[r2SCAN+rVV10] C3H10CaCl2N2O4 (P-1): average QTAIM charge of Ca = 1.66 e, average QTAIM charge of C = 1.02 e, average QTAIM charge of O = -1.29 e, average QTAIM charge of N = -1.32 e, average QTAIM charge of H = 0.46 e, average QTAIM charge of Cl = -0.77 e
[r2SCAN] Ho2CaS4 (Pnma, #62): Ho 5d electron count per atom (filled states) = 1.8, S 3p electron count per atom (filled states) = 4.9, VBM-referenced center of mass of the occupied S 3p partial DOS = -1.93 eV
[r2SCAN] ZnCu2Ti (P4/mmm, #123): average QTAIM charge of Ti = 1.19 e, average QTAIM charge of Cu = -0.66 e, average QTAIM charge of Zn = 0.13 e
[r2SCAN] WNi9Sn2 (P4/mmm): ω_p = 2.55 eV, √⟨v_F²⟩ = 1.81 ×10⁵ m/s, figure of merit ρ_0λ = 15.1 ×10⁻¹⁶ Ω m², smallest intraband plasma frequency = 2.08 eV, maximum Drude plasma frequency = 2.76 eV, product of resistivity and electron mean free path along the most favourable axis = 13.0 ×10⁻¹⁶ Ω m²
[r2SCAN] Al8Si (I4/mmm, #139): N_3p(E_F) of Al in states/(eV·Al atom) = 0.24, N_3p(E_F) of Si in states/(eV·Si atom) = 0.31
[r2SCAN+rVV10] C22H40N6NiO2 (P-1): local magnetic moment on Ni = 1.60 μB
[r2SCAN] TiSc5N6 (C2/m, #12): maximum ρλ over the transport axes = 23.3 ×10⁻¹⁶ Ω m²
[r2SCAN] Ga3PtNb12 (Pmmm, #47): Ga 4p electron count per atom (filled states) = 2.3, Ga 4p-band center vs. E_F (occupied states) = -2.75 eV
[r2SCAN] VMo3P2 (Immm): imaginary part of the interband dielectric function at 3 eV = 22, imaginary part of the interband dielectric function at 5 eV = 12
[r2SCAN] Sn3Rh2NiScLa2 (Amm2, #38): V_zz at the La nucleus = 7.75 ×10²¹ V/m², asymmetry parameter of the electric field gradient at La = 0.96, La quadrupolar coupling magnitude = 38.6 MHz, highest La NQR frequency = 7.46 MHz, V_zz at the Sc nucleus = 1.48 ×10²¹ V/m², asymmetry parameter of the electric field gradient at Sc = 0.39
[r2SCAN+U] Co2P2O7·2H2O (P21/c, #14): volume per atom = 9.6 Å³/atom
[r2SCAN] Sn2Mg2La (I4/mmm, #139): volume per atom = 26.8 Å³/atom